DFT-PBEsol gives In3GaP3Sb (space group Pm) a minimum distance from P to its nearest neighbors of 2.407 angstrom and a longest center-to-vertex distance in the P coordination polyhedron of 2.647 angstrom.
DFT-PBEsol gives FeNiBP (space group Pm) a minimum distance from P to its nearest neighbors of 1.969 angstrom and a longest center-to-vertex distance in the P coordination polyhedron of 2.350 angstrom.
DFT-PBE predicts that Sc5N4P (space group C2/m) has a minimum distance from P to its nearest neighbors of 2.547 angstrom and a longest center-to-vertex distance in the P coordination polyhedron of 2.560 angstrom.
DFT-PBEsol predicts that LaAsP2 (space group C2/m) has a minimum distance from P to its nearest neighbors of 2.273 angstrom and a longest center-to-vertex distance in the P coordination polyhedron of 2.423 angstrom.
DFT-PBE gives Mn2PBr (space group Cm) a minimum distance from P to its nearest neighbors of 2.327 angstrom and a longest center-to-vertex distance in the P coordination polyhedron of 2.473 angstrom.
DFT-PBE gives Ga4Al4NP7 (space group Cm) a minimum distance from P to its nearest neighbors of 2.340 angstrom and a longest center-to-vertex distance in the P coordination polyhedron of 2.486 angstrom.
DFT-PBEsol predicts that InGaPAs (space group Cm) has a minimum distance from P to its nearest neighbors of 2.357 angstrom and a longest center-to-vertex distance in the P coordination polyhedron of 2.555 angstrom.
DFT-PBE gives Al2PAs (space group Cm) a minimum distance from P to its nearest neighbors of 2.382 angstrom and a longest center-to-vertex distance in the P coordination polyhedron of 2.405 angstrom.
DFT-PBE predicts that GaAl2BP4 (space group Pm) has a minimum distance from P to its nearest neighbors of 2.001 angstrom and a longest center-to-vertex distance in the P coordination polyhedron of 2.434 angstrom.
DFT-PBEsol predicts that sidorenkite (Na3MnCPO7) has a minimum distance from P to its nearest neighbors of 1.547 angstrom and a longest center-to-vertex distance in the P coordination polyhedron of 1.562 angstrom.
DFT-PBE gives Nb4AsP3 (space group Cm) a minimum distance from P to its nearest neighbors of 2.538 angstrom and a longest center-to-vertex distance in the P coordination polyhedron of 2.575 angstrom.